r2SCAN predicts that NiCo$_4$WSi$_9$ [R3m, #160] (ε_[1$\bar{1}$00] = -1.2%, uniaxial) has a calculated band gap E$_g$ of 0.00 eV.
HSE06 gives Tl$_2$La$_4$O [I4/mmm, #139] a calculated band gap E$_g$ of 0.00 eV.
PBEsol gives HfSrBaS$_4$ [Cmmm, #65] (ε$_{biax}$ = +1% in the (001) plane, all other strains zero) a calculated band gap E$_g$ of 0.61 eV.
HSE06 gives Mg2HfGa [P4/mmm] a calculated band gap E$_g$ of 0.00 eV.
SG4 gives C$_{10}$H$_4$Br$_2$N$_4$S$_4$ [P2$_1$/c, #14] (at 1 GPa) a calculated band gap E$_g$ of 1.27 eV.
HSE06 gives AgUP$_2$ [I4/mmm, #139] a calculated band gap E$_g$ of 0.00 eV.
WC gives Hg$_3$CdS$_2$TeSe [Imm2, #44] (Imm2 chemical order, 50% hetero-pairs) a calculated band gap E$_g$ of 0.00 eV.
HSE12s predicts that Zr2WTi2C5 [R-3m] (at 16 GPa) has a calculated band gap E$_g$ of 0.00 eV.